Computed values

When the yttrium aluminum nitride YAl5N6 (space group C2/m, monoclinic) is calculated with BLYP, the harmonic mean of the directional hole effective masses is 0.542 m_e.
When the lithium aluminum sulfide LiAlS2 (space group P3m1, trigonal) is calculated with HSE06@PBE, the calculated minimum vertical band gap is 2.627 eV.
When Cd5HgS3Te2Se (space group Pm, monoclinic) is calculated with PET-OMAD-S+D3(BJ) (machine-learned potential), the E_f is -0.42 eV per atom.
We ran DFT (r2SCAN) on a (100)-oriented surface of intermetallic NiAg2Cu3 (space group C2/m, monoclinic) (4.0 Å slab) and found that its electronic density of states near the Fermi level (within about 0.2 eV) is 0.453 states/eV per atom.
We ran DFT (PBEsol) on a film with its surfaces parallel to the (110) planes of intermetallic WMo2 (roughly 9 Å in thickness, outermost Mo sites occupied by Nb) and found that its average nearest-neighbour interatomic distance is 2.673 angstrom, its z_max − z_min of the atomic positions is 6.742 angstrom and its nearest-neighbour distance from a substitution site to the rest of the slab is 2.711 angstrom.
We ran DFT (r2SCAN) on Sc2Al2SiO8 (space group C2/m, monoclinic) (remark: doubtful: it includes the strain energy of another functional's geometry) and found that its E_f is -3.25 eV per atom.
We ran DFT (PBE) on Hf2ZrC3 (space group P-3m1) and found that its E_f is -0.98 eV per atom.
When a neutral S self-interstitial in MoSSe (space group P-6m2, hexagonal) (24-site supercell, all Δμ = 0 relative to the elemental phases) is calculated with PET-OMat-S (machine-learned potential) (remark: doubtful: it includes the strain energy of another functional's geometry), the formation energy E_f is 2.68 eV.